| compound | case | method | remark | result |
|---|---|---|---|---|
| regular As-As bond near the Al$_{2}$O$_{3}$/As-terminated In$_{0.5}$Ga$_{0.5}$As(001) interface | 1.2 Å into the In0.5Ga0.5As from interface 1, the upper As-terminated (001) face of In0.5Ga0.5As against Al2O3, total charge +1, reaction: among the atoms of As-H-As, a step that breaks As-As and As-H and forms As-As, O-H and Al-O | r2SCAN + harmonic transition-state theory | one path at one site in one model; a more direct path may be much lower; more than one step, with one saddle converged; only H's modes are counted; no tunnelling; not checked against measurements | k$_{H}$/k$_{D}$ for the forward reaction at 125 °C 2.3; k$_{H}$/k$_{D}$ for the forward reaction at 400 °C 1.8 |
| clean Ge(100)-p(2×2) with buckled dimers | reaction AsH3 → AsH2* + H*, 1.28 nm² cell, gas at 10 Pa | transition-state theory on HSE06-D3(BJ)//r2SCAN+rVV10 | r2SCAN+rVV10 missed its lab check on sticking probabilities; a by-product's leaving isn't counted; a lower path may exist; the product can fall back, so it assumes a further step that takes 1 s | log10 of the net turnover frequency in s⁻¹ at 150 °C, neglecting competing reactions 4.5; log10 of the net turnover frequency in s⁻¹ at 250 °C, neglecting competing reactions 3.6; log10 of the net turnover frequency in s⁻¹ at 350 °C, neglecting competing reactions 1.3; log10 of the net turnover frequency in s⁻¹ at 450 °C, neglecting competing reactions -0.4 |
| amorphous Ga-Zn oxide (Ga:Zn = 1:2) | Zn atom (bonded to 4 O at 1.87 to 2.09 Å), defect-free, quenched sample 1 | r²SCAN | such values missed their lab check; a learned potential made the glass | electric quadrupole interaction constant C_Q(⁶⁷Zn) -24.7 MHz; EFG tensor asymmetry 0.57 |
| reaction Ti(N(CH3)2)2(NH3)Cl2* → Ti(N(CH3)2)2(HCl)(NH2)Cl* on N/Ti-terminated TiN(100) | - | RPBE//rev-vdW-DF2 | probably too high; no saddle, and the path may rise further | energy of the highest point on the proposed path relative to the adsorbed reactant 2.96 eV |